CoPO4 (Pna21) | r2SCAN+U | maximum phonon frequency 1158 1/cm | highest LO phonon frequency at Γ 1158 1/cm | average phonon frequency 476 1/cm | Debye temperature θ_D from the average phonon frequency 913 K | widest phononic band gap 294 1/cm | zero-point energy correction 88.5 meV per atom